DFT results

Q: What does r²SCAN give for a RbMnO4(001) slab in Pnma (7.6 Å thick film)?
A: The calculated band gap is 2.5 eV.

Task: estimate the optPBE-vdW result for a K2NaScF6(100) slab in I4/m (8.9 Å thick film).
Answer: calculated band gap 4.6 eV

Q: What does HSE06 give for CoAl in P3m1?
A: The calculated band gap is 0.0 eV.
As measured, CoAl (Pm-3m) has a band gap of 0 eV (metallic, no gap).

Task: estimate the PBEsol+DMFT result for Na2PdZnO4 in P2/m.
Answer: calculated band gap 1.0 eV

Task: estimate the HSE06 result for Nb2Co2In in P4/mbm.
Answer: calculated band gap 0.0 eV

Q: What does HSE06 give for the (110) surface of Sb2OS2 in Cmc21 (7.4 Å film)?
A: The calculated band gap is 2.9 eV.

Q: What does HSE06 give for Mg4NiO5 in C2/m?
A: The calculated band gap is 5.3 eV.

Task: estimate the HSE06 result for a Ti5Sb(010) slab in Cmmm (19.5 Å thick film).
Answer: calculated band gap 0.0 eV

Q: What does HSE06 give for a RuIn3(100) slab in P4_2/mnm (10.5 Å thick film)?
A: The calculated band gap is 0.0 eV.

Task: estimate the HSE06 result for a La5Cu4Zn(101) slab in P4/mmm (3.5 Å thick film).
Answer: calculated band gap 0.0 eV

Task: estimate the r²SCAN result for a RuPtP(110) slab in F-43m (15.7 Å thick film).
Answer: calculated band gap 0.0 eV

Task: estimate the HSE06 result for the (010) surface of Sr2Pt2Sn in C2/c (8.9 Å film).
Answer: calculated band gap 0.0 eV